First-principles data

Crystal	Space group	System	Theory	Remark	Result
wurtzite GaN	P63mc	vanadium (V, which isn't a vacancy) on Ga's site	r²SCAN with HSE06 band edges	less sure for a partly filled d or f shell; the host's gap may be too narrow; this method missed its lab check	transition level above valence band (+2/+1) 1.38 eV; transition level below conduction band (+2/+1) 1.83 eV; transition level above valence band (+1/0) 1.99 eV; transition level below conduction band (+1/0) 1.22 eV
Pb_Se point defect in suspended monolayer 2H-WSe2	-	-	rev-vdW-DF2	such values missed their lab check	transition level above valence band (-1/-2) 2.06 eV; transition level below conduction band (-1/-2) -0.46 eV; transition level relative to the vacuum level (-1/-2) -3.26 eV